## Rb2PdCl4F2 in C2/m, K substituting for Rb, 1 in 8
r²SCAN results
a: 11.75 angstrom
unit-cell parameter b: 6.796 angstrom
unit-cell edge length c: 6.921 angstrom
avg. dopant–NN distance: 2.769 angstrom
change in cell volume per atom: -0.939 %